- CuCoTiO4 (Imma): GGA-PBEsol (remark: doubtful) electron effective mass 1.36 m0